First-principles data

boundary diffusion of Au in fcc Rh along the Σ11 (113)[1-10] symmetric tilt boundary by r2SCAN (remark: this method missed its lab check) → migration barrier of the pair of substitutional Au and a vacancy on Rh sites (along [1-10]) 1.20 eV, migration barrier of the pair of substitutional Au and a vacancy on Rh sites (along [33-2]) 2.01 eV